First-principles data

Ag5PO4F2 (Amm2, #38) | r2SCAN (remark: has imaginary modes; without LO-TO splitting) | highest Γ-point phonon frequency 980 cm-1
In4SiS4 (Cc, #9) | r2SCAN and r2SCAN+rVV10 | static dielectric constant 35.6